Simulation summary

According to DFT (r2SCAN), an O atom (bonded to 2 In and 1 Zn; 3.29 Å from the defect) at interstitial H (charge -1; as H on metal; nearest metals In at 1.9 Å, In at 2.1 Å, In at 3.6 Å, In at 3.7 Å and In at 3.8 Å) in amorphous In-Zn oxide (In:Zn = 2:1) (remark: such values missed their lab check; a learned potential made the glass; usually not the lowest form at this charge) has a ¹⁷O QCC (C_Q) of 5.36 MHz and an EFG tensor asymmetry of 0.27.
At the rev-vdW-DF2 level, the reaction Ti(CH3CH(CH3)O)2(NH2)* → Ti(CH3CH(CH3)O)(NH2)* + CH3CH(CH3)O* on N/Ti-terminated TiN(100) shows a d$_{TS}$(Ti-O), breaking bond of 3.18 angstrom, an imaginary frequency of the transition state (magnitude, rigid slab) of 81 cm-1, a net atomic Bader charges summed over the adsorbate in the transition state of -0.62 e and an E$_{ZPE}$(TS) − E$_{ZPE}$(IS) of -0.04 eV.
According to rev-vdW-DF2, the reaction CH3CH2CH* → CH3CH2C* + H* on Si-terminated ZrSi2(021) (axes c < a < b) (remark: this method missed its lab check) has a forward barrier E$_a$,fwd, referenced to the adsorbed reactant of 0.71 eV.
At the HSE06 on r2SCAN geometries level, an In atom (bonded to 5 O; 3.31 Å from the defect) at an O vacancy (charge 0; the missing O was bonded to 1 In, 1 Ga and 2 Zn; nearest metals Ga at 1.7 Å, Zn at 1.8 Å, Zn at 2.3 Å, In at 2.4 Å and Zn at 3.2 Å) in amorphous form of InGaZnO$_4$ (remark: such values missed their lab check, which had only other elements; a learned potential made the glass) shows a nuclear quadrupole interaction constant C_Q(¹¹⁵In) of 296 MHz.
At the rev-vdW-DF2 level, the band of the antisymmetric C-H stretch of CH2 bonded to two C (mixed with the antisymmetric C-H stretch of CH2 bonded to C and Si; antisymmetric C-H stretch of CH3 bonded to C; one mode per cell) at the reacting site after the step N-H* + Si(nPr)Cl3 → N-Si(nPr)Cl2* + HCl on β-Si$_3$N$_4$(0001) covered with NH$_2$ (6.0 nm⁻²) and NH (6.0 nm⁻²) (A$_{cell}$ = 1.5 nm²) (remark: not checked against measurements; the product may have lower forms) shows an I$_{IR}$ per cell (E ⊥ surface) of 0.3 km/mol.
At the RPBE level, a single Rh adatom at an A-type step on Rh(111) with Zn in every other edge site (remark: the added element's arrangement is assumed) shows a total-energy difference, adatom at the base of the step minus adatom on the terrace of -1.010 eV.
At the a mean-field microkinetic model on optB88-vdW//rev-vdW-DF2 (worse than guessing on published processes) level, thermal ALD of Mo on Mo(110) from MoBr4, then O2, then H2 (doses: 10 Pa for 2 s then 100 Pa for 10 s then 100 Pa for 10 s, with 5 s purges) (remark: this model missed its lab check; saturation is unsure, as dense layers rebuild the surface; no growth of Mo; that may be false, as this functional puts deposition too far uphill) shows a net Mo growth per cycle at 400 °C of 0.021 atoms/nm².
According to DFT (r2SCAN), C on Si's site next to F on C's site in 4H-SiC in P63mc (in its lowest form at each charge) (remark: not checked against measurements) has a lowest principal value of the elastic dipole tensor for q = +2, E$_F$ = E$_{VBM}$ (positive = expansive) of -14.8 eV, a middle eigenvalue of the elastic dipole tensor, charge state +2, E$_F$ at the valence band maximum (positive for lattice expansion) of -9.5 eV and a largest principal value of the elastic dipole tensor in charge state +2 with the Fermi level at the VBM (positive for lattice expansion) of 9.4 eV.
According to hybrid DFT (HSE06), near-interface oxygen vacancy in a-SiO$_2$/a-InGaZnO$_4$ (interface 2, depth 3.0 Å into a-SiO$_2$, 2 silicon neighbors) (remark: one site in one model; one charge is only metastable; not converged with the cell's size; this method missed its lab check) has an ε(+2/0) − E$_{VBM}$, a-SiO$_2$ of 5.11 eV and a conduction band minimum of amorphous SiO$_2$ minus the (+2/0) charge transition level of 2.36 eV.
At the r2SCAN+rVV10 level, tetragonal (P42/nmc) ZrO2 with B on 6.25% of the cation sites and compensating vacancies on 1.56% of the O sites (stress-free, one quasi-random Zr30B2O63 cell) (remark: not checked against measurements; the tetragonal cell is distorted, and is tetragonal only on average) shows a K$_{VRH}$ of 200 GPa and a shear modulus (Voigt–Reuss–Hill average) of 72 GPa.
At the RPBE on r2SCAN+rVV10 geometries level, K single atom + V_S(top) in free-standing GaS monolayer (remark: the same calculation in r2SCAN+rVV10 missed its lab check) shows an E$_{sheet}$ + E$_{free}$ atom − E$_{sheet}$+atom at the most stable site of 1.76 eV and a ΔE at the most stable site, relative to an adatom on the defect-free sheet of -0.96 eV.
According to r2SCAN ΔSCF on r2SCAN+rVV10 geometries, a surface Hf atom (bonded to 6 O, and to Br of the adsorbate; 1.7 Å below the adsorbate-free surface's top heavy atom; one of 2 alike) beside the adsorbed product of the step O-H* + HfBr4 → O-HfBr3* + HBr on hydroxylated ($\bar{1}$11) face of monoclinic-phase HfO$_2$ bearing 2.3 terminal and 2.3 bridging OH groups per square nanometer (areal coverage of 0.76 per square nanometer) (remark: its lab check passed, but had no case like this; the product may have lower forms; less sure for a transition metal in a compound) has a Hf 4f7/2 relative binding energy (substrate line set to zero) of 0.10 eV, an initial-state term of ΔE$_B$(Hf 4f7/2) relative to the substrate line of 0.13 eV and a ΔBE_final(Hf 4f7/2) vs. substrate peak of -0.03 eV.
At the optB88-vdW//rev-vdW-DF2 level, loss of one H atom from adsorbed RuHCl(CO)$_3$ to the surface, forming RuCl(CO)$_3$* and H*, on Al-terminated RuAl(100) (remark: the same calculation in rev-vdW-DF2 missed its lab check; the barrier may be too low, as DFT didn't follow the whole path) shows a forward barrier E$_a$,fwd, referenced to the adsorbed reactant of 0.58 eV.
At the r2SCAN on r2SCAN+rVV10 geometries level, a surface Ir atom (bonded to 9 Ir, and to C of the adsorbate; 0.2 Å above the adsorbate-free surface's top heavy atom; one of 2 alike) beside intact adsorbed benzotriazole on pristine iridium (111) substrate (areal coverage of 0.98 per square nanometer) shows a Bader charge on Ir in the ground state of 0.04 e, a final-state Bader charge of Ir, including the core-hole charge of -0.12 e and a full span of initial-state Ir 4f7/2 XPS shifts within the set of like atoms (highest − lowest) of 0.06 eV.
According to transition-state theory on RPBE//r2SCAN+rVV10, the etch step (*O)2Si(OH)2 + HCOOH(g) → (*O)Si(OCHO)(OH)2 + *OH (HCOOH breaking the Si-O back bond; once the site has reacted with 1 H2O) on amorphous SiO$_2$ with a surface OH concentration of 4.1 × 10¹⁴ cm⁻² (reaction site: Si, initial bonds to O: 1.61, 1.63, 1.63 and 1.63 Å, bond broken: 1.63 Å, cell area: 1.45 nm²) (remark: r2SCAN+rVV10 missed its lab check on barriers; one patch of a glass that a learned potential made; one site of one small amorphous model; the surface is metastable, as it has a lower form) has a log10(r/s⁻¹) for barrier crossing per vacant site from the gas at 1 Torr and 250 °C of -13.0, a log10(r/s⁻¹) for barrier crossing per vacant site from the gas at 1 Torr and 600 °C of -7.4, a log10 of the rate constant in s⁻¹ for passage from the adsorbed state through the TS at 25 °C of -14.1 and a log10 of the rate constant in s⁻¹ for passage from the adsorbed state through the TS at 250 °C of -2.8.
According to transition-state theory with Eckart tunneling on r2SCAN-D4//ωB97X-D3(BJ), the gas-phase ligand exchange MoH2Cp2 + Al(CH3)2Cl → MoHCp2Cl + AlH(CH3)2 (remark: not checked against measurements) has a log10 of the high-pressure-limit rate constant (cm³ molecule⁻¹ s⁻¹) at 100 °C of -28.3, a log10 of the high-pressure-limit rate constant (cm³ molecule⁻¹ s⁻¹) at 200 °C of -25.6, a log10 of the high-pressure-limit rate constant (cm³ molecule⁻¹ s⁻¹) at 300 °C of -23.9 and a log10 of the high-pressure-limit rate constant (cm³ molecule⁻¹ s⁻¹) at 400 °C of -22.6.
According to transition-state theory on HSE06-D3(BJ)//r2SCAN+rVV10, the reaction Si2H6(g) + H* → SiH3* + SiH4(g) (exchange with a surface group; the molecule's Si atom gives one of its own H atoms to the leaving group, and takes the surface's) at a surface Si atom that is rebonded to a step on H-covered Si(001)-2×1 with rebonded SB steps (4.73 nm² cell) (remark: not checked against measurements) has a log10(rate/s⁻¹) per free site from the gas at 1 Torr, 400 °C of -7.6, a log10(rate/s⁻¹) per free site from the gas at 1 Torr, 600 °C of -5.1, a log10(rate/s⁻¹) per free site from the gas at 1 Torr, 800 °C of -3.6, a log10(rate/s⁻¹) per free site from the gas at 1 Torr, 1000 °C of -2.5, a common logarithm of the rate constant in s⁻¹ for the adsorbed reactant to cross the barrier at 400 °C of -1.0 and a common logarithm of the rate constant in s⁻¹ for the adsorbed reactant to cross the barrier at 600 °C of 2.2.
At the rev-vdW-DF2 level, the reaction Ni(EtCp)2* → Ni(cyclo[C(CHCH3)CHCHCHCH])(EtCp)* + H* on Ni-terminated δ-Ni2Si(100) (axes b < a < c) precovered with 22.9 Ni per nm² (lateral cell area: 1.57 nm²) shows a d$_{TS}$(C-H), breaking bond of 1.51 angstrom, an imaginary frequency of the transition state (magnitude, rigid slab) of 845 cm-1, a net atomic Bader charges summed over the adsorbate in the transition state of -0.17 e and an E$_{ZPE}$(TS) − E$_{ZPE}$(IS) of -0.17 eV.
At the LAK on r2SCAN geometries level, an O atom (bonded to 2 In, 1 Ga and 1 Zn; 3.59 Å from the defect) at interstitial H (charge -1; as a hydroxyl; nearest metals Ga at 2.3 Å, Ga at 2.4 Å, Ga at 2.5 Å, In at 2.5 Å and In at 2.8 Å) in amorphous In-Ga-Zn-O (In:Ga:Zn = 2:3:1) (remark: such values missed their lab check; a learned potential made the glass; it may ionize in a larger cell; metals trap two of the electrons, and in HSE06 such forms are almost never as stable as charge +1) shows a ¹⁷O QCC (C_Q) of 2.95 MHz.
At the hybrid DFT (HSE06) level, Hg on Al's site in α-Al2O3 in R-3c (in its lowest form at each charge) (remark: the supercell may bias an open shell's anisotropy; not checked against measurements) shows a formation energy sensitivity to equibiaxial tensile strain in the (001) plane for the defect with charge 0, ∂E$_{form}$/∂ε of -359 meV/%, a strain derivative of the defect formation energy for uniaxial stress along [100] (tensile strain positive), charge state 0, minimum over defect orientations of -156 meV/% and a strain derivative of the defect formation energy for uniaxial stress along [100] (tensile strain positive), charge state 0, maximum over defect orientations of -99 meV/%.
According to harmonic transition-state theory on optB88-vdW//rev-vdW-DF2, the dissociation step *CHNH → *CH + *NH on the (110) facet of CoSi$_2$ terminated by both Co and Si (remark: the same calculation in rev-vdW-DF2 missed its lab check on barriers) has a 200 °C forward rate constant, log10(k/s⁻¹) of 2.6, a 300 °C forward rate constant, log10(k/s⁻¹) of 4.4, a 400 °C forward rate constant, log10(k/s⁻¹) of 5.6 and a log10 of the site-normalized backward rate constant in s⁻¹ at unit coverages, 300 °C of -0.5.
According to hybrid DFT (HSE06), the N-for-O substitution in amorphous In-Ga oxide with 1 In to every 1 Ga (O site with Ga–O = 1.83 Å and In–O = 2.11, 2.16 Å before defect formation, E$_F$ = E$_{CBM}$, chemical potentials from ½N$_2$ and ½O$_2$) (remark: a learned potential made the glass; not checked against measurements, and a related check on crystals missed; a single hole may be bound too weakly; one site in one model) has an E$_{form}$, charge state 0 of 4.59 eV.
According to harmonic transition-state theory on optB88-vdW//rev-vdW-DF2, the reaction Cu(hfac)(cod)* → Cu(cod)* + hfac* on Cu(111) (cod: 1,5-cyclooctadiene, hfac: hexafluoroacetylacetonate) (remark: the same calculation in rev-vdW-DF2 missed its lab check on barriers; a lower minimum than the products' lies just after the saddle; no saddle was found on the path) has a log10 of the site-normalized backward rate constant in s⁻¹ at unit coverages, 300 °C of 11.5.
According to hybrid DFT (HSE06), a substitutional Ca dopant in diamond-cubic Ge (remark: a further charge may be stable; this method missed its lab check) has a maximum stable charge state, q$_{max}$ of 0.00 e and a minimum stable charge state of -2 e.